{"formula": "MgZnO2", "sg": "R-3m", "expt.": "Mg0.5Zn0.5O (alloy): band gap = 4.5 eV (film)", "xc": "PBE0@PBE", "theoretical band-gap energy [eV]": 5.19}